- Cd₂SeTe (P3m1, no. 156), sulfur-for-tellurium substitution (S_Te), substitution level 1/9: SevenNet-l3i5+D3(BJ) (machine-learned potential) energy of substitution -0.7 eV
- KTlI₂ (112̄0) (R3̄m, no. 166), thickness t = 7.4 Å: HSE06 calculated band gap 3.3 eV
- TiCu₆GeSe₈ (I4̄m2, no. 119), neutral copper antisite on the selenium site (Cu_Se) (next to 3 Cu and 1 Ge), 32-atom host supercell: r²SCAN density of states N(E) averaged over approximately EF ± 0.4 eV 0.496 states/eV per atom
- Cu₄Al (C2/m, no. 12): vdW-DF density of states N(E) averaged over approximately EF ± 0.4 eV 0.302 states/eV per atom
- V₁₁Fe (C2/m, no. 12), neutral vanadium vacancy (Vac_V) (site 1 of 5), 24-site supercell, μ_Fe at the Fe-rich limit: PET-OMat-S (machine-learned potential) E_form 2.2 eV
- Nb₅SiAs₂ (1 0 1) (I4/mcm, no. 140), thickness t = 11.4 Å: r²SCAN surface energy γ 1.8 J/m2
- V₅W₃Sn (Imm2, no. 44): PBEsol cell volume per atom 15 Å^3/atom
- MgPt2Ga (P4/mmm): r²SCAN unit cell dimension a 4.062 Å, lattice constant c 3.619 Å